C$_{8}$H$_{10}$Cl$_{3}$PTi (P$\bar{1}$) was studied in r2SCAN+rVV10 shifted to the HSE06 gap, where its RI at 589 nm (51° from the c axis) equals 1.93, its RI at 589 nm (39° from the c axis) equals 1.98 and its real part of the refractive index at 589 nm with the electric field 33° off the a axis equals 2.03. Within r2SCAN+U, the manganese tin vanadium fluoride MnSnVF$_{6}$ (P$\bar{3}$1c) is found to have a magnetic ordering (Curie) temperature of 15 K, a molecular-field ordering temperature of 33 K, a Weiss temperature of -28 K, a magnon energy bandwidth of 5.7 meV, a spin-wave stiffness of 16 meV Å² and an exchange stiffness constant of 0.09 pJ/m.